{"compound": "α-gallium nitride", "system": "Mn_Ga–Va_N center, charge +3, spin 2, about Cs symmetry, nucleus: Ga with 4 N at 1.92 to 1.99 Å, 3.13 Å from the atom with the most spin, mean of 2 alike", "method": "DD-PBE0 on HSE06 geometries", "remark": "the isotropic part lacks core polarization", "⁶⁹Ga isotropic hyperfine coupling [MHz]": 9.31, "⁶⁹Ga anisotropic hyperfine parameter b (A∥ = a + 2b) [MHz]": 0.67}
{"compound": "I loss from adsorbed SiH2I2 to give SiH2I* and I* on the Co/Si termination of CoSi(100) in the presence of preadsorbed Si (13.7 atoms nm⁻²)", "system": "1.17 nm² cell", "method": "rev-vdW-DF2", "dTS(I-Si), breaking bond [angstrom]": 2.77, "rigid-slab imaginary frequency at the first-order saddle point, given as a positive number [1/cm]": 38, "net atomic Bader charges summed over the adsorbate in the transition state [e]": -0.23, "ΔZPE‡ (forward) [eV]": -0.04}
{"compound": "beta-Ga2O3", "space_group": "C2/m", "system": "Ti on Ga's site next to a vacancy of Ga, charge +1, spin 1/2, on the Ga site with 4 O at a mean 1.84 Å and the Ga site with 4 O at a mean 1.84 Å, about C2 symmetry, nucleus: O with 4 Ga at 1.88 to 2.10 Å, 2.79 Å from the atom with the most spin, mean of 2 alike", "method": "r2SCAN on HSE06 geometries", "remark": "the ground state is unsure; may be spin-contaminated", "¹⁷O quadrupolar coupling constant CQ [MHz]": -2.17, "spin density integrated over the atom's Voronoi cell [electrons]": 0.027}
{"compound": "bare monoclinic ZrO2(-111)", "system": "band of the Hf-O stretch of O bonded to Hf and two Zr (mixed with the skeletal bend at Zr bonded to seven O; one mode per cell) at the reacting site after the step HfCl4 → HfCl3* + Cl*, 1.3 nm² cell", "method": "PBEsol", "remark": "such values missed their lab check in r2SCAN+rVV10; the product may have lower forms", "band position (harmonic approximation) [1/cm]": 662}
{"compound": "α-aluminum oxide", "space_group": "R-3c", "system": "N_O–Si_Al center, charge -2, C1 symmetry, atom: the defect's N, with 1 Si and 3 Al as neighbours", "method": "r2SCAN", "largest wavenumber from the one-atom partial Hessian (rest of the lattice frozen) [1/cm]": 867, "Einstein-oscillator wavenumber ν̃_E for one atom vibrating along its second-stiffest axis in an otherwise rigid lattice [1/cm]": 730, "single-atom vibrational frequency in the softest direction with all other atoms frozen [1/cm]": 567}
{"compound": "amorphous In-Zn oxide (In:Zn = 1:3)", "system": "Zn atom (bonded to 4 O; 3.82 Å from the defect) at interstitial H (charge +1; as a hydroxyl; nearest metals Zn at 2.4 Å, In at 2.5 Å, Zn at 2.5 Å, In at 2.6 Å and Zn at 3.0 Å)", "method": "HSE06 on r2SCAN geometries", "remark": "such values missed their lab check; a learned potential made the glass", "QCC C_Q for Zn-67 [MHz]": -16.3}
{"compound": "zinc-blende gallium arsenide", "space_group": "F-43m", "system": "Be_Ga–Va_As center, charge 0", "method": "r2SCAN", "remark": "the vacancy's electrons may be shared out unevenly", "average partial charge from Bader analysis of 3 arsenic atoms 2.8 Å away from the defect center [e]": -1.02, "average partial charge from Bader analysis of 2 gallium atoms 2.9 Å away from the defect center [e]": 0.44, "atoms-in-molecules (AIM) charge of one gallium atom 3.6 Å from the defect's center [e]": 0.59, "average partial charge from Bader analysis of 2 arsenic atoms 4.0 Å away from the defect center [e]": -0.64, "average partial charge from Bader analysis of 2 gallium atoms 4.0 Å away from the defect center [e]": 0.66, "average partial charge from Bader analysis of 2 arsenic atoms 4.2 Å away from the defect center [e]": -0.66}
{"compound": "cubic diamond (carbon)", "system": "Ni_C, charge +1, spin 1/2, about C2v symmetry, nucleus: C with 3 C at 1.51 to 1.52 Å and 1 Ni at 1.78 Å, 1.78 Å from the atom with the most spin, mean of 2 alike", "method": "HSE06", "¹³C hyperfine A-tensor eigenvalue closest to zero [MHz]": -4.29, "¹³C hyperfine principal value A2 (intermediate in magnitude) [MHz]": -7.16, "largest-magnitude principal value of the ¹³C hyperfine tensor [MHz]": -10.6, "core-polarization contribution to the ¹³C isotropic hyperfine coupling constant [MHz]": 2.31}
{"compound": "amorphous phase of In-Ga-Zn-O with 1:4:1 cation stoichiometry", "system": "O atom (bonded to 2 Ga and 2 Zn at 1.87 to 2.33 Å), defect-free, quenched sample 3", "method": "HSE06 on r2SCAN geometries", "remark": "such values missed their lab check; a learned potential made the glass", "nuclear quadrupole coupling constant C_Q of ¹⁷O [MHz]": 4.93}
{"compound": "an O vacancy near the interface of SiO2 on 4H-SiC(1-100)", "system": "0.4 Å into the amorphous SiO2 from interface 1, at a site bonded to 2 Si", "method": "r2SCAN", "remark": "one site in one model; the same calculation in HSE06 missed its lab check", "U_eff (q = +1) [eV]": -0.38}
{"compound": "aqueous HF + H3O⁺ + Al(NH2)2(NH3)-NHAl(NH2)2(NH3) (AlN cluster model), intermediate of Al-N bond cleavage", "system": "3 further explicit waters, etchant at 1 mol/L, its parts already together, a path on which the metal first binds the new group; at this point: with the bond whole and a new group other than water on the metal", "method": "B3LYP-D4/C-PCM", "length of the Al–N bond to the leaving group [angstrom]": 2.005}
{"compound": "the aqueous reaction NH2OH + SiH2(OH)(AsH2) → SiH2(OH)(ONH2) + AsH3", "system": "undissociated molecules at 1 mol/L in pure water, no explicit solvent", "method": "PBE0-D3(BJ)/SMD//B3LYP-D4", "remark": "checked against only a few measurements", "ΔG of reaction (25 °C) [kJ/mol]": -55.1}
{"compound": "reaction Cu(P(CH3)3)(Cp)* → Cu(Cp)* + P(CH3)3* on Al-terminated θ-CuAl2(001) precovered with 15.9 Al per nm²", "system": "1.83 nm² cell", "method": "harmonic transition-state theory on RPBE//rev-vdW-DF2", "remark": "may be too fast, as any rise to the separated fragments isn't counted", "log10 of the fraction of gas-phase collisions with the surface that lead to reaction at 300 °C": -4.9}
{"compound": "substitutional Ga on the Ni site in amorphous Ni55W45", "system": "mean over sites", "method": "r2SCAN", "remark": "not checked against measurements; a learned potential made the glass; only 2 sites gave a value; sites were chosen for an easy hop of the host's atom", "E_bind to an adjacent Ni vacancy (> 0 for attraction) [eV]": 0.01}
{"compound": "protolytic elimination of CH3OH from Si(OCH3)4 + CH3SH to form Si(OCH3)3(SCH3) in the gas phase", "method": "CCSD(T)//ωB97X-D3(BJ)", "enthalpy change of the reaction at 298 K [kJ/mol]": 59.0}
{"compound": "α-cristobalite SiO2(101) with 4.9 NH2 per nm²", "system": "etch step (*O)SiF3 + Cl2(g) → *OCl + SiClF3(g) (Cl2 breaking the last Si-O back bond; once the site has reacted with 2 HF), 1.63 nm² cell", "method": "transition-state theory on RPBE//r2SCAN+rVV10", "remark": "r2SCAN+rVV10 missed its lab check on barriers; a lower path may exist; the surface is metastable, as it has a lower form", "log10 of the elementary-step rate per free surface site in s⁻¹ from the gas at p = 1 Torr and T = 25 °C": -49.2, "log10 of the elementary-step rate per free surface site in s⁻¹ from the gas at p = 1 Torr and T = 250 °C": -27.3, "log10 of the elementary-step rate per free surface site in s⁻¹ from the gas at p = 1 Torr and T = 600 °C": -15.5, "common logarithm of the rate coefficient in s⁻¹ for crossing the barrier from the adsorbed state at 25 °C": -40.4}